tetragonal Zr$_4$MnBi$_2$ intermetallic in I4/mcm, No. 140 was studied in r2SCAN, where its formation energy equals -0.41 eV/atom. rhombohedral manganese palladium fluoride MnPdF$_6$ in R$\bar{3}$, No. 148 was studied in r²SCAN+rVV10, where its magnetic moment equals 0.12 μB/atom.